Calculated properties

formula  symmetry  case  theory  remark  ¹⁷O HFC principal value A_ii (lowest in magnitude) [MHz]  oxygen-17 hyperfine interaction tensor eigenvalue with the middle absolute value [MHz]  ¹⁷O A-tensor eigenvalue of largest magnitude [MHz]  core contribution to the ¹⁷O Fermi contact term [MHz]
baddeleyite-type hafnium(IV) oxide  -  tin incorporated on the hafnium sublattice next to lutetium incorporated on the hafnium sublattice, charge 0, spin 1/2, about C1 symmetry, nucleus: O with 1 Sn at 2.01 Å, 1 Hf at 2.10 Å, 1 O at 2.24 Å and 1 Lu at 2.39 Å, 2.24 Å from the atom with the most spin  HSE06 hybrid DFT  -  19.5  20.1  -164  52.7
alpha-aluminum(III) oxide  -  rhodium at an interstitial site, charge 0, spin 1/2, about C1 symmetry, nucleus: O with 4 Al at 1.89 to 2.01 Å and 1 Rh at 2.41 Å, 2.41 Å from the atom with the most spin  HSE06 hybrid DFT  -  -35.7  -35.8  -58.2  5.32
β-Ga2O3  C2/m  In on Ga's site next to Zn on Ga's site, charge 0, spin 1/2, on the Ga site with 4 O at a mean 1.84 Å and the Ga site with 6 O at a mean 2.00 Å, about Cs symmetry, nucleus: O with 2 Ga at 1.80 to 1.88 Å and 1 Zn at 1.88 Å, 2.98 Å from the atom with the most spin, mean of 2 alike  HSE06 hybrid DFT  -  1.03  1.15  -9.96  2.84
ordered Hf0.5Zr0.5O2  Pc, monoclinic  hydrogen at an interstitial site next to scandium incorporated on the hafnium sublattice, polar orthorhombic phase, Hf and Zr in alternate (001) planes, charge +1, spin 1/2, about C1 symmetry, nucleus: O with 2 Zr at 2.04 to 2.14 Å and 1 Hf at 2.15 Å, 2.77 Å from the atom with the most spin  HSE06 hybrid DFT  -  -0.53  -0.63  -13.3  3.35
baddeleyite (zirconium(IV) oxide)  -  titanium incorporated on the zirconium sublattice next to silicon incorporated on the zirconium sublattice, charge -1, spin 1/2, about C1 symmetry, nucleus: O with 1 Ti at 2.12 Å and 3 Zr at 2.14 to 2.26 Å, 2.12 Å from the atom with the most spin  HSE06 hybrid DFT  -  -1.72  4.46  5.19  0.36
cubic yttrium sesquioxide  -  oxygen vacancy next to germanium incorporated on the yttrium sublattice, charge 0, spin 1/2, on the Y site with 6 O at a mean 2.28 Å, about C1 symmetry, nucleus: O with 3 Y at 2.14 to 2.23 Å, 3.0 Å from the atom with the most spin  HSE06 hybrid DFT  this charge is never the stable one  -24.4  -24.6  -42.1  4.43
MgO (magnesium monoxide)  Fm-3m, cubic  rhodium incorporated on the magnesium sublattice, charge +2, spin 1/2, about D4h symmetry, nucleus: O with 6 Mg at 2.09 to 2.13 Å, 3.62 Å from the atom with the most spin, mean of 8 alike  HSE06 hybrid DFT  -  -0.03  0.09  -1.70  0.34
α-quartz GeO2  P3121  Al on Ge's site next to F on O's site, charge -1, spin 1/2, about C1 symmetry, nucleus: O with 2 Ge at 1.73 to 1.79 Å, 1.79 Å from the atom with the most spin, the higher in isotropic coupling's size of 2 such  HSE06 hybrid DFT  this charge is never the stable one  -77.2  -78.3  -145  17.5
hexagonal La2O3  P-3m1  Fe on La's site, charge +2, spin 7/2, about Cs symmetry, nucleus: O with 1 Fe at 1.91 Å and 3 La at 2.48 to 2.62 Å, 1.91 Å from the atom with the most spin, mean of 2 alike  HSE06 hybrid DFT  -  -5.85  -6.45  -9.00  3.71
zircon (ZrSiO4)  -  phosphorus incorporated on the silicon sublattice next to phosphorus incorporated on the silicon sublattice, charge +1, spin 1/2, about Cs symmetry, nucleus: O with 1 Si at 1.61 Å and 2 Zr at 2.19 to 2.21 Å, 2.21 Å from the atom with the most spin, mean of 2 alike  HSE06 hybrid DFT  this charge is never the stable one  1.71  7.71  8.19  0.78